DFT results

Ga2InSc2N5 in C2/m | r²SCAN | E_f -0.88 eV/atom
WHfS2Te2 in P3m1 | PET-MAD-S 1.6 (machine-learned potential) (remark: doubtful: it includes the strain energy of another functional's geometry) | E_f -0.74 eV/atom
W2TaTi in Pmmm | GGA-PBEsol | E_f -0.02 eV/atom
In2Al3NAs4 in Imm2 | SCAN+rVV10 | E_f -0.39 eV/atom
In2Sn2Te5 in P-3m1 | r²SCAN+SOC (remark: doubtful: it includes the strain energy of another functional's geometry) | E_f -0.31 eV/atom
K2GaH5 in P4/mmm | HSE | E_f -0.13 eV/atom
KLiRbIrH6 in F-43m | r²SCAN | E_f -0.34 eV/atom
AuCuCa2N in P4/mmm | DFT-LDA | E_f -0.75 eV/atom